Formula	Space group	Case	Theory	Remark	Result
α-Al$_{2}$O$_{3}$	-	substitutional Re on the Al site, lowest-energy structure taken separately for each charge	DD-r²SCAN	the supercell may bias an open shell's anisotropy; not checked against measurements	lowest principal elastic dipole moment at charge 0 (positive sign: defect expands the lattice) 13.0 eV; intermediate eigenvalue of the elastic dipole tensor in charge state 0 (positive for lattice expansion) 15.4 eV; maximum eigenvalue of the elastic dipole tensor P$_{ij}$ for q = 0 (positive = expansive) 16.5 eV
monoclinic HfO$_{2}$	P2$_{1}$/c	Ta-N pair (Ta$_{\mathrm{Hf}}$–N$_{\mathrm{O}}$), on O bonded to 3 Hf at 2.08 Å on average, magnetization 1 μB per cell at charge +3 and 0 μB per cell at charge +2, not the lowest-energy form at charge +2	HISS	one charge is never the lowest (negative U); the pair isn't bound at some charges; such values missed their lab check	vertical emission energy for radiative electron capture at charge state +3 2.81 eV; vertical photoionization energy for electron emission from charge state +2 5.60 eV